Calculated properties

formation of [Cr(C₄H₄O₆)(H₂O)₄]⁺ from [Cr(H₂O)₆]³⁺ and C₄H₄O₆²⁻ in aqueous solution with release of 2 H₂O, ligand, in any protonation state: L-tartrate
functional: PBE0-D3(BJ)/SMD//B3LYP-D4 with no outer waters
remark: the same calculation in ωB97M-V/SMD missed its lab check; the method's mean absolute error on like measurements is 8.8 log units
log10 of the binding constant at 25 °C: 23.3